Computed values

* Mg₆Ga₅N (R3̄c), neutral Ga vacancy (10-fold site), relative to the pure elements, supercell of 24 atoms: HSE (remark: doubtful: it includes the strain energy of another functional's geometry) formation energy 0.44 eV
* W₂IrCo (P4/mmm), neutral Co-on-Ir antisite, relative to the pure elements, supercell of 32 atoms: GGA-PBEsol formation energy 0.76 eV
* Sc₄BiSb₂ (I4̄2d), neutral interstitial H, relative to the pure elements, supercell of 28 atoms: r²SCAN+SOC (remark: doubtful: it includes the strain energy of another functional's geometry) formation energy -0.25 eV
* MgIr2In (Fm-3m), neutral In vacancy, 32-atom cell, from the pure elements: HSE (remark: doubtful: it includes the strain energy of another functional's geometry) formation energy 4.95 eV
* La2Y3LuO9 (P3m1), neutral H interstitial, 45-atom cell, from the pure elements: HSE (remark: doubtful: it includes the strain energy of another functional's geometry) formation energy 2.28 eV
* MgLaPd (P6̄2m), neutral La-on-Mg antisite, relative to the pure elements, supercell of 27 atoms: AM05 (remark: doubtful: it includes the strain energy of another functional's geometry) formation energy 0.45 eV
* BaGa₂Si₂ (Cmcm), neutral interstitial O, relative to the pure elements, supercell of 30 atoms: r²SCAN formation energy -3.66 eV
* Ga₆PAs₂Sb₃ (P3m1), neutral Sb-on-P antisite, relative to the pure elements, supercell of 48 atoms: AM05 (remark: doubtful: it includes the strain energy of another functional's geometry) formation energy 0.34 eV